DFT results

[r2SCAN] magnesium cobalt sulfide (MgCo2S4) in No. 227: volume = 17 Å³/atom
[r2SCAN+U+rVV10] V2WO7 in P21/c: volume = 11 Å³/atom
[r2SCAN+rVV10] Y3RuSb6 in P21: volume = 27 Å³/atom
[r2SCAN] FeAu4 in No. 12: volume = 17 Å³/atom
[r2SCAN+rVV10] BiCu(CO3)2 in P21: volume = 12 Å³/atom
[HSE06] AlRuO4 in I41md: volume = 10 Å³/atom
[r2SCAN+rVV10] Pt3P4 in No. 2: volume = 16 Å³/atom
[r2SCAN+U+rVV10] Cu3Cr2F17 in No. 13: volume = 11 Å³/atom
[r2SCAN] BaGeO2(SO4) in No. 14: volume = 15 Å³/atom
[r2SCAN] Ba2NiRuTe6 in No. 4: volume = 32 Å³/atom
[r2SCAN] BaInAlSi in No. 31: volume = 27 Å³/atom
[r2SCAN] Ba3RuNb4O15 in No. 127: volume = 14 Å³/atom
[r2SCAN] TiTa2VCr5 in Imm2: volume = 14 Å³/atom
[r2SCAN] Ba2OsC2 in No. 62: volume = 23 Å³/atom
[r2SCAN+rVV10] Sc(C2N3)(CN2) in No. 51: volume = 17 Å³/atom
[r2SCAN] ScHf2N in No. 20: volume = 18 Å³/atom